DFT-PBEsol run on the coincidence interface of Cu(001) with TiN(001), matched at 13:9 surface cells, rotated by 33.7°, TiN strained by 1.5% and 1.5% (remark: the same calculation in r2SCAN missed its lab check; an idealized interface) finished: work of adhesion (W_adh) = 1.44 J/m2, W_sep, each face keeping its interfacial atoms = 1.57 J/m2
PBE0-D3(BJ)//ωB97X-D3(BJ) run on gas-phase dissociation HfCp(OMe) → HfCp + OCH3 (remark: not checked against measurements) finished: energy required to break the bond at T = 0 K = 5.10 eV
HSE06 (partly with r2SCAN force constants) + T-matrix and Boltzmann transport run on zinc-blende InAs in F-43m, Zn on In's site, charge -1, no free-carrier scattering, 1e20 defects/cm³, 300 K, relaxation-time approximation (remark: the same calculation in r2SCAN missed its lab check on dopants that give free carriers; the defect's scattering is probably a little low; the change in the bonds probably reaches beyond the atoms calculated) finished: frequency below which phonons carry 50% of the heat = 1.1 THz, phonon mean free path Λ corresponding to a normalized cumulative thermal conductivity of 50% = 440 nm
optB88-vdW on rev-vdW-DF2 geometries run on bare Ru(0001), ordered monolayer of the phosphonic acid C4H11O3P (R-PO(OH)2 → RPO3H* + ½ H2, R = butyl), 3.97 molecules per nm², 1 per cell (remark: not checked against measurements; noisy by about 0.05 eV) finished: bare-surface work function Φ0 = 5.32 eV